{"compound": "a-SiO2 with a surface OH coverage of 4.1 per nm²", "system": "tetrakis(dimethylamido)molybdenum adsorbed on a full inhibitor layer of (dimethylamino)trimethylsilane (bound by SiMe3(NMe2) + H* → SiC3H9* + C2H7N; 2.8 per nm²), in-plane cell area 1.45 nm², pressure of the gas 10 Pa", "method": "transition-state theory on HSE06-D3(BJ)//r2SCAN+rVV10", "remark": "not checked against measurements; one patch of a glass that a learned potential made; the slab has a lower form; with estimated vibrations", "log₁₀ of the equilibrium fractional surface coverage of the undissociated molecule at 250 °C, reactions excluded": -10.0}
{"compound": "bare Ru(0001)", "system": "tetrakis(dimethylamido)hafnium adsorbed on a full inhibitor layer of ethanol (bound by EtOH → C2H5O* + ½ H2; 5.7 per nm²), 1.57 nm² cell, gas at 10 Pa", "method": "transition-state theory on r2SCAN+rVV10", "remark": "not checked against measurements; with estimated vibrations", "log₁₀ of the equilibrium fractional surface coverage of the undissociated molecule at 250 °C, reactions excluded": -9.6}
{"compound": "β-Si3N4(0001) with 6.0 OH/nm² and 6.0 NH/nm²", "system": "MoCl5 adsorbed on a full inhibitor layer of (dimethylamino)trimethylsilane (bound by SiMe3(NMe2) + H* → SiC3H9* + C2H7N; 2.0 per nm²), less one molecule per cell,, in-plane cell area 1.50 nm², pressure of the gas 10 Pa", "method": "transition-state theory on optB88-vdW//r2SCAN+rVV10", "remark": "not checked against measurements; the slab has a lower form; with estimated vibrations", "log₁₀ of the equilibrium fractional surface coverage of the undissociated molecule at 400 °C, reactions excluded": -2.6}
{"compound": "pristine TiN(100)", "system": "RuO4 adsorbed on a full inhibitor layer of pyridine (bound by pyridine → C5H4N* + ½ H2; 4.5 per nm²), less one molecule per cell,, in-plane cell area 1.78 nm², pressure of the gas 10 Pa", "method": "transition-state theory on rev-vdW-DF2//r2SCAN+rVV10", "remark": "not checked against measurements; its electronic state is in doubt; with estimated vibrations", "log₁₀ of the equilibrium fractional surface coverage of the undissociated molecule at 250 °C, reactions excluded": 0.0}
{"compound": "a-HfO2 with a surface OH coverage of 6.7 per nm²", "system": "tetrakis(dimethylamido)hafnium adsorbed on a full inhibitor layer of butanethiol (bound by BuSH + OH* → C4H9S* + H2O; 3.3 per nm²), less one molecule per cell,, in-plane cell area 1.19 nm², pressure of the gas 10 Pa", "method": "transition-state theory on optB88-vdW//r2SCAN+rVV10", "remark": "not checked against measurements; one patch of a glass that a learned potential made; with estimated vibrations", "log₁₀ of the equilibrium fractional surface coverage of the undissociated molecule at 250 °C, reactions excluded": -9.0}
{"compound": "bare W(110)", "system": "WCl5 adsorbed on a full inhibitor layer of butanethiol (bound by BuSH → C4H9* + S* + ½ H2; 2.7 per nm²), 1.48 nm² cell, gas at 10 Pa", "method": "transition-state theory on rev-vdW-DF2//r2SCAN+rVV10", "remark": "not checked against measurements; it binds more strongly between the inhibitors; the adsorbed precursor is ionized, so this holds only at about one per cell; with estimated vibrations", "log₁₀ of the equilibrium fractional surface coverage of the undissociated molecule at 400 °C, reactions excluded": -4.4}